Calculated properties

Crystal	Symmetry	System	Theory	Remark	Result
Zr3C2O	C2/m	(010) surface, 14.7 Å film	r2SCAN meta-GGA	-	work function Φ 2.6 eV
KRuTeO6	P312	(11-20) slab, 7.8 Å thick film	r2SCAN meta-GGA	not the ground state	VBM depth below vacuum 6.2 eV
Ag8Al7Sn	Cm	well-separated dopants	r2SCAN+D3(BJ)	-	electronic DOS in a window of about ±0.4 eV centered on the Fermi energy 0.267 states/eV per atom
AuCu2In	I-4m2	Ag replacing Au, substitution level 1/9	r2SCAN meta-GGA	-	lattice parameter along the a axis 3.912 angstrom; length of lattice vector c 8.031 angstrom; average distance from the dopant site to its 12 nearest neighbors 2.791 angstrom; change in cell volume per atom -0.010 %
Nb2Sn3S7Se3	Cm	nanosheet, 2L	r2SCAN meta-GGA	-	CBM depth below vacuum 5.6 eV
Cu10In5B5As2S18	P1	well-separated dopants	DFT-LDA	doubtful: it includes the strain energy of another functional's geometry	pair interaction energy (negative = attractive) -0.094 eV
CoPdP	P4/nmm	(100) surface, 5.3 Å film	TM	doubtful: it includes the strain energy of another functional's geometry	surface energy σ 2.1 J/m^2
Ba2SrAu3In9	Fmm2	-	HSE06 hybrid DFT	doubtful: it includes the strain energy of another functional's geometry	mixing energy relative to BaAuIn3 and SrAuIn3 in the I4mm structure 2.211 meV atom⁻¹